DFT results

According to PBEsol, a neutral Cu vacancy (4-fold site) in Sr2Cu3Se2O2 (I4/mmm) (36-atom cell, from the pure elements) (remark: doubtful: a missing or small moment may come from starting with too little spin, or none) has a formation energy of 0.6 eV.

At the r²SCAN level, a neutral selenium-site vacancy in BeZn3SeTe3 (Cm, monoclinic) (32-site supercell, all Δμ = 0 relative to the elemental phases) shows a formation energy of 3.8 eV.

According to MACE-MPA-0 (machine-learned potential), a neutral nickel-site vacancy (next to 2 Fe, 8 Ni and 2 Pt) in FePt3Ni12 (I4/mmm, tetragonal) (32-site supercell, all Δμ = 0 relative to the elemental phases) has a formation energy of 1.5 eV.

At the r²SCAN level, a neutral Hf-on-Pd antisite in ScHfIrPd (F-43m) (32-atom cell, from the pure elements) shows a formation energy of 2.9 eV.

At the r²SCAN level, a neutral F vacancy in Rb2OsF2Cl4 (C2/m) (36-atom cell, from the pure elements) shows a formation energy of 4.8 eV.

At the PBEsol level, a neutral phosphorus-site vacancy (site 3 of 3) in Ga7P3As2Sb2 (Cm, monoclinic) (42-site supercell, all Δμ = 0 relative to the elemental phases) (remark: doubtful) shows a formation energy of 3.1 eV.

According to MACE-MPA-0 (machine-learned potential), a neutral boron-site vacancy (4-fold site) in IrB3 (P6_3/mmc, hexagonal) (Ir-rich environment, 32 atoms per supercell) has a formation energy of 0.5 eV.

According to rev-vdW-DF2, a neutral As-on-Al antisite (next to 2 As and 2 Sb) in InAl3As3Sb (C2) (48-atom cell, from the pure elements) (remark: doubtful: it includes the strain energy of another functional's geometry) has a formation energy of 2.0 eV.

According to PBEsol, a neutral V vacancy (8-fold site) in V5P3N (P63/mcm) (36-atom cell, from the pure elements) has a formation energy of 0.7 eV.

According to TM, a neutral yttrium antisite on the gold site in Y2AuZn5 (P2_1/m, monoclinic) (32-site supercell, all Δμ = 0 relative to the elemental phases) (remark: doubtful: it includes the strain energy of another functional's geometry) has a formation energy of 2.3 eV.

According to LDA, the neutral oxygen interstitial in Ca5Mg (P4/mmm, tetragonal) (Ca-rich environment, 24 atoms per supercell) has a formation energy of -5.7 eV.

At the PBEsol level, a neutral Se vacancy in a sheet of Ga2TeSe (32-atom cell, from the pure elements) shows a formation energy of 2.6 eV.

According to AM05, a neutral tin-site vacancy in La3Rh2PtSn3 (P31m, trigonal) (27-site supercell, all Δμ = 0 relative to the elemental phases) (remark: doubtful: it includes the strain energy of another functional's geometry) has a formation energy of 2.5 eV.

According to PBEsol, a neutral N vacancy (site 2 of 8) in In3Ga3Al2N8 (Pm) (32-atom cell, from the pure elements) has a formation energy of 3.0 eV.

According to PBEsol, the neutral hafnium self-interstitial in HfZr2Pd (P4/mmm, tetragonal) (32-site supercell, all Δμ = 0 relative to the elemental phases) has a formation energy of 4.0 eV.

According to r2SCAN+D3(BJ), the neutral hydrogen interstitial in Hf2TiSnS8 (P3m1, trigonal) (36-site supercell, all Δμ = 0 relative to the elemental phases) has a formation energy of 0.9 eV.

According to HSE06, a neutral zirconium-site vacancy (next to 4 C and 2 N) in Zr3Nb5C4N4 (P1, triclinic) (32-site supercell, all Δμ = 0 relative to the elemental phases) (remark: doubtful: it includes the strain energy of another functional's geometry) has a formation energy of 5.8 eV.

At the r2SCAN+D3(BJ)-ATM level, a neutral Se vacancy (site 1 of 3) in Sc6BSe5 (C2/m) (36-atom cell, from the pure elements) shows a formation energy of 4.5 eV.

At the HSE06 level, a neutral La vacancy in La2Rh3Al (R-3m) (24-atom cell, from the pure elements) (remark: doubtful: it includes the strain energy of another functional's geometry) shows a formation energy of 2.1 eV.

At the optB88-vdW level, the neutral phosphorus self-interstitial in In2AlP3 (C222, orthorhombic) (24-site supercell, all Δμ = 0 relative to the elemental phases) (remark: doubtful: it includes the strain energy of another functional's geometry) shows a formation energy of 3.5 eV.

According to PBEsol, a neutral As interstitial in In4GaAsSb4 (R3m) (30-atom cell, from the pure elements) has a formation energy of 1.9 eV.

At the vdW-DF2 level, a neutral zinc antisite on the sulfur site (next to 3 Al and 1 Zn) in ZnAl5S8 (I-4m2, tetragonal) (28-site supercell, all Δμ = 0 relative to the elemental phases) (remark: doubtful: it includes the strain energy of another functional's geometry) shows a formation energy of 4.3 eV.

According to HSE06, a neutral oxygen-site vacancy in Ba4PtO6 (R-3c, rhombohedral) (44-site supercell, all Δμ = 0 relative to the elemental phases) has a formation energy of 2.6 eV.

At the HSE06 level, a neutral platinum antisite on the rhodium site in RhPt2B (Pmmn, orthorhombic) (32-site supercell, all Δμ = 0 relative to the elemental phases) (remark: doubtful: it includes the strain energy of another functional's geometry) shows a formation energy of 0.0 eV.